| Crystal | Case | Method | Remark | Charge state with the lowest formation energy at every Fermi level in the In0.5Ga0.5As gap [e] |
|---|---|---|---|---|
| near-interface H interstitial at Al2O3 on In0.5Ga0.5As(110) | 0.3 Å into the amorphous Al2O3 from interface 2, the lower (110) face of In0.5Ga0.5As against Al2O3, bonded to 1 As at charge +1, bonded to 1 Al + 1 Ga at charge -1 | r2SCAN | one site in one model; shallow levels aren't counted | 1 |